Calculated properties

According to RPBE//rev-vdW-DF2, Al(CH3)3 adsorbate on NiAl(100), Al-terminated (remark: the same calculation in rev-vdW-DF2 missed its lab check; some starts fell apart, so it may be short-lived) has an adsorption energy (negative if bound) of -0.50 eV and a formation energy (against Al(s), CH4(g) and H2(g)) of 1.60 eV.